Calculated properties

## orthorhombic nickel(II) metavanadate (NiV<sub>2</sub>O<sub>6</sub>) (Pmc2<sub>1</sub>, #26)
r2SCAN+U results
enthalpy of formation: -2.08 eV/atom

## Ti2AlC MAX phase (P63/mmc)
DFT (r2SCAN) results
modulus of elasticity in shear: 123 GPa
Young modulus: 289 GPa
measured: shear modulus 118 GPa, Young's modulus 277 GPa (MAX phase)

## monoclinic scandium gallium oxide Sc<sub>2</sub>Ga<sub>4</sub>O<sub>9</sub> (C2/m, #12)
DFT (r2SCAN) results
modulus of elasticity in shear: 72 GPa
Young modulus: 190 GPa

## orthorhombic strontium metaplumbate
the study of doping limits (r2SCAN, against HSE06's band edges) results
p-type Fermi-level pinning energy above the valence-band maximum: 1.07 eV
n-type doping limit below the conduction band minimum: -1.25 eV

## β-manganese(II) orthogermanate, (013) surface plane
r2SCAN+U results
remark: may be polar
surface energy γ: 1.03 J/m2

## tetragonal Ca-Pt-Al compound CaPt<sub>2</sub>Al<sub>2</sub> (I4/mmm, #139)
DFT (r2SCAN) results
B<sub>0</sub>: 111 GPa

## orthorhombic cesium hafnium vanadium oxide CsHfVO<sub>5</sub> (Pna2<sub>1</sub>, #33), (100) surface plane
DFT (r2SCAN) results
remark: may be polar
surface energy γ: 0.82 J/m2

## tetragonal Tl<sub>2</sub>VO<sub>4</sub>(AsO<sub>4</sub>) (I-4, #82)
hybrid DFT (HSE06) results
calculated VBM–CBM gap: 2.75 eV

## trigonal nickel copper zinc antimonide NiCuZn<sub>2</sub>Sb (P3m1, #156)
r2SCAN+rVV10 results
B<sub>0</sub>: 112 GPa

## hexagonal rubidium scandium telluride RbScTe<sub>2</sub> (P6<sub>3</sub>/mmc, #194), (20-21) surface plane
r2SCAN+rVV10 results
surface energy γ: 0.48 J/m2

## triclinic HgAl<sub>2</sub>TeSe<sub>3</sub> (P1, #1)
r2SCAN+rVV10 results
net spin moment: 0.00 μB/atom

## LaY(BO3)2 (Pmn21)
PBEsol, at the ground state's structure results
predicted Ce³⁺ 5d level position below the host CBM: 0.78 eV